r2SCAN ΔSCF run on monoclinic IGZO (InGaZnO4) (space group P2/m), (Hf(In) + V(Zn)) complex, Ga and Zn ordered in rows, charge -1, on the In site with 6 O at 2.17 to 2.23 Å, atom: O with 1 Hf at 1.99 Å and 2 In at 2.10 to 2.11 Å, 2.0 Å from the defect (remark: such values missed their lab check) finished: core-level O 1s binding-energy shift (relative to the same site in the perfect crystal) = -0.90 eV, core-level O 1s binding-energy shift (relative to the mean over O's sites in the perfect crystal) = -1.13 eV, initial-state part of the O 1s shift (relative to the same site in the perfect crystal) = -1.02 eV, final-state (screening) part of the O 1s shift (relative to the same site in the perfect crystal) = 0.12 eV